Simulation summary

compound; system; functional; remark; non-dissociative adsorption energy (negative if bound) [eV]
a-SiO₂ (4.1 OH/nm²); "tricarbonyl(trimethylenemethane)ruthenium adsorbed on a full inhibitor layer of trimethoxy(phenyl)silane (bound by SiPh(OMe)3 + H* → SiC8H11O2* + CH4O; 2.1 per nm²), less one molecule per cell,, simulation cell cross-section 1.45 nm²"; HSE06-D3(BJ)//r2SCAN+rVV10; "not checked against measurements; one patch of a glass that a learned potential made; the reference layer relaxed to a lower form; the slab has a lower form"; -0.83